Within PET-OMAD-S+D3(BJ) (machine-learned potential), InGa7Se4S4 (space group Cm, No. 8) is found to have a softest optical mode frequency at q = 0 (negative if unstable) of 23.24 cm⁻¹. Within PET-OMat-S (machine-learned potential), Li3NiC4 (space group Immm, No. 71) is found to have a softest optical mode frequency at q = 0 (negative if unstable) of 203.3 cm⁻¹. SnSi4Ge5 (space group I-4m2, No. 119) ((001) biaxial strain, ε = -3.6%) was studied in GFN1-xTB (tight binding), where its softest optical mode frequency at q = 0 (negative if unstable) equals 31.09 cm⁻¹. Within PBE, Sn2GePb5 (space group Pmm2, No. 25) is found to have a softest optical mode frequency at q = 0 (negative if unstable) of 12.40 cm⁻¹. Within PET-OMat-S (machine-learned potential), ZrIrSi2 (space group Pmn21, No. 31) is found to have a softest optical mode frequency at q = 0 (negative if unstable) of 67.37 cm⁻¹. LiBr (space group I4/mmm, No. 139) (lattice parameters set to LiCl values) was studied in LDA, where its softest optical mode frequency at q = 0 (negative if unstable) equals 66.06 cm⁻¹. Within PBEsol, GaAlP2 (space group R3m) (on the lattice of GaAlAs2) is found to have a softest optical mode frequency at q = 0 (negative if unstable) of 100.6 cm⁻¹. Within PET-MAD-S 1.6 (machine-learned potential), W3MoO12 (space group P4/mmm, No. 123) is found to have a softest optical mode frequency at q = 0 (negative if unstable) of -335.1 cm⁻¹. SiGe (space group P-3m1) (+2.4% biaxial strain in the (0001) plane) was studied in GFN1-xTB (tight binding), where its softest optical mode frequency at q = 0 (negative if unstable) equals 48.95 cm⁻¹. Within Stillinger-Weber (force field), Hg7S4Se3 (space group R3m, No. 160) is found to have a softest optical mode frequency at q = 0 (negative if unstable) of 20.75 cm⁻¹. HfTiO4 (space group I-4m2) (+2.4% biaxial strain in the (001) plane, other dimensions held) was studied in MACE-MPA-0 (machine-learned potential), where its softest optical mode frequency at q = 0 (negative if unstable) equals -229.7 cm⁻¹. NdGaGe (space group P-6m2, No. 187) was studied in MACE-MPA-0 (machine-learned potential) (remark: not the ground state), where its softest optical mode frequency at q = 0 (negative if unstable) equals -63.56 cm⁻¹. anatase TiO2 ((100) biaxial strain, ε = -2%) was studied in Buckingham (force field), where its softest optical mode frequency at q = 0 (negative if unstable) equals 221.6 cm⁻¹. Within SevenNet-l3i5 (machine-learned potential), La2TiNiS6 (space group Fm-3m) is found to have a softest optical mode frequency at q = 0 (negative if unstable) of -148.7 cm⁻¹. 1T-SnSe2 (space group P-3m1, No. 164) ((0001) biaxial strain, ε = +3%) was studied in PBE+D3(BJ), where its softest optical mode frequency at q = 0 (negative if unstable) equals 129.1 cm⁻¹. V7Fe6 (space group R-3m) was studied in PET-OMat-S (machine-learned potential), where its softest optical mode frequency at q = 0 (negative if unstable) equals 102.3 cm⁻¹.